MgCdSSe (P3m1), neutral interstitial H atom, 48-atom cell, μ$_{i}$ = μ$_{i}$(pure element); LDA (remark: doubtful: it includes the strain energy of another functional's geometry); formation enthalpy 1.50 eV
MgCdZn$_{2}$S$_{4}$ (Cm); PBEsol; lattice parameter a 6.783 Å; unit-cell edge length b 3.918 Å; lattice parameter c 13.08 Å; ρ 3.840 g/cc; avg. NN distance r$_{NN}$ 2.362 Å; S–neighbour distance averaged over the 4 closest atoms 2.406 Å
Mg$_{7}$YZn$_{5}$ (Cm), neutral Mg vacancy (next to 6 Mg, 2 Y and 4 Zn), 26-atom cell, μ$_{i}$ = μ$_{i}$(pure element); HSE06 (remark: doubtful: it includes the strain energy of another functional's geometry); formation enthalpy 0.73 eV
BaMg$_{2}$Bi$_{2}$ (I4/mmm), neutral Bi vacancy, 45-atom cell, μ$_{i}$ = μ$_{i}$(pure element); PBEsol+D3(BJ) (remark: doubtful: it includes the strain energy of another functional's geometry); formation enthalpy 2.69 eV
NiTa2Se6, Br substituting for Se (site 2 of 3) in a sheet, 1 in 18; r2SCAN+SOC (remark: doubtful); E$_{vac}$ − E$_{F}$ 5.06 eV
(100) B19 MoRh surface, 13.1 Å thick layer; vdW-DF3-opt2 (remark: doubtful: it includes the strain energy of another functional's geometry); surface energy per unit area 2.68 J/m2
Cs2Pt3Se4 (Fmmm), Br substituting for Se, 1 in 16; r2SCAN; calculated width of the largest electronic gap close to E$_{F}$ 0.754 eV; calculated energy of the lowest unoccupied state relative to the highest occupied state 0.326 eV
Ba$_{2}$Au$_{4}$Zn$_{3}$Ga (P$\bar{4}$m2), neutral Au vacancy (site 1 of 3), 30 atoms per supercell; PBEsol; D(E) averaged from about 0.4 eV below to about 0.4 eV above E$_{F}$ 0.501 states/eV per atom
(10$\bar{1}$0) Hg$_{2}$NbF$_{6}$ surface (P$\bar{3}$1m), 13.0 Å thick layer; PBEsol; E$_{vac}$ − E$_{F}$ 6.50 eV
KCaAs (P4/nmm), (100) surface, 7.6 Å film; PBEsol; E$_{vac}$ − E$_{CBM}$ 2.72 eV
Hg$_{5}$ZnS$_{3}$Se$_{3}$ (P3m1), I on the Se site (site 1 of 3), 1 out of 9; r2SCAN (remark: doubtful); substitution energy E$_{sub}$ 0.16 eV
Ca$_{4}$SnGeTe$_{6}$ (C2/m); LDA; harmonic average of the effective mass of holes over crystal directions 0.298 m_0; Hill shear modulus 28.97 GPa; Young's modulus E in the Hill approximation 72.13 GPa; highest phonon frequency at q = 0 for the cell used in the calculation 212.8 1/cm; ν$_{VRH}$ 0.245; isotropic aggregate V$_{P}$ 4.063 km s⁻¹
CuAlCl4 (I-4), Zn substituting for Cu, 20% Zn; r2SCAN+D3(BJ) (remark: doubtful: it relaxed to a cell whose proportions differ from the given one's by over 8%); total magnetic moment per cell 1 μB; largest single-site spin moment (m$_{max}$) 0.431 μB
Cd$_{10}$SSe$_{5}$Te$_{4}$ (P1), I on the Te site (site 1 of 4), 1 out of 8; PBEsol; substitution energy E$_{sub}$ 0.09 eV
SrLa2RuO6 (R-3), neutral La vacancy, 30-atom cell, from the pure elements; PBEsol; formation enthalpy 6.89 eV
SnSb$_{2}$Te$_{4}$ (R$\bar{3}$m), S on the Te site (3-fold site), 1 out of 16; r2SCAN+rVV10; calculated width of the largest electronic gap close to E$_{F}$ 0.469 eV; calculated energy of the lowest unoccupied state relative to the highest occupied state 0.469 eV
Yb$_{2}$H$_{2}$BrCl (P4mm); r2SCAN; Hill shear modulus 21.64 GPa; Young's modulus E in the Hill approximation 52.24 GPa; E$_{mix}$ (ref. YbHCl and YbHBr, both P4/nmm) 5.370 meV per atom; ν$_{VRH}$ 0.207; isotropic aggregate V$_{P}$ 2.857 km s⁻¹; polycrystalline transverse sound velocity 1.736 km s⁻¹
WMoS3Se (Cm), sheet, 1 layer; r2SCAN+D3(BJ) (remark: doubtful); IP 6.08 eV
K$_{2}$SBr$_{3}$Cl$_{3}$ (Fmm2); MS0; harmonic average of the effective mass of holes over crystal directions 1.455 m_0; E$_{mix}$ (ref. K$_{2}$SCl$_{6}$ and K$_{2}$SBr$_{6}$, both Fm$\bar{3}$m) 4.883 meV per atom
TaMoO$_{4}$ (I4$_{1}$md); HSE06; calculated band gap 0.00 eV
Ca3AsClBr2 (P4/mmm), Se substituting for As, 1 in 4; PBEsol; substitution energy E$_{sub}$ -0.53 eV
Mg$_{2}$Cd$_{4}$S$_{3}$Se$_{3}$ (P2/m), neutral Cd vacancy (site 2 of 3), 24 atoms per supercell; r2SCAN; mean outward relaxation of the nearest neighbours around the defect 0.052 Å; displacement d$_{max}$ of the most displaced host atom 0.112 Å
SbSeO (C2), sheet, 3 layers; r2SCAN+D3(BJ); cleaving energy 0.40 J/m2
alpha-La$_{2}$W$_{2}$O$_{9}$, Y on the W site (6-fold site), 1 out of 4; r2SCAN; total magnetic moment per cell 3 μB; largest single-site spin moment (m$_{max}$) 0.687 μB
BaScAuSe3 (P21/m); PET-MAD-S 1.6 (machine-learned potential); θ$_{D}$^el 218.8 K
Ga$_{7}$As$_{3}$Sb$_{4}$ (Cm), neutral antisite Sb on the Ga sublattice (site 4 of 7), 42-atom cell, μ$_{i}$ = μ$_{i}$(pure element); MACE-MPA-0+D3(BJ) (machine-learned potential); formation enthalpy 1.21 eV
Fe$_{5}$CoNi$_{4}$ (P4/m); PBEsol; D(E) averaged from about 0.2 eV below to about 0.2 eV above E$_{F}$ 0.850 states/eV per atom; spin polarization near the Fermi level -32.94 %; Hill shear modulus 94.82 GPa; Young's modulus E in the Hill approximation 245.6 GPa; C11 286.0 GPa; C12 118.0 GPa
Zn$_{3}$Al$_{2}$O$_{6}$ (R3m), neutral Al interstitial, 44-atom cell, μ$_{i}$ = μ$_{i}$(pure element); BLYP (remark: doubtful: it includes the strain energy of another functional's geometry); formation enthalpy 5.67 eV
Ba$_{2}$Sc$_{2}$Sb$_{2}$P (I4/mmm), neutral antisite Sc on the Sb sublattice, 35 atoms per supercell; HSE06; D(E) averaged from about 0.4 eV below to about 0.4 eV above E$_{F}$ 0.689 states/eV per atom
(11$\bar{2}$0) Ir$_{3}$Ni surface (P$\bar{6}$m2), 4.0 Å thick layer; HSE06 (remark: doubtful: it includes the strain energy of another functional's geometry); surface energy per unit area 2.85 J/m2
BaPt3Cu2 (P6/mmm), neutral Cu-on-Pt antisite, 36-atom cell; r2SCAN; D(E) averaged from about 0.4 eV below to about 0.4 eV above E$_{F}$ 0.431 states/eV per atom
(110) VSnS$_{4}$ surface (Imma), 9.8 Å thick layer; r2SCAN+rVV10 (remark: doubtful); magnetization M 0.13 μB/atom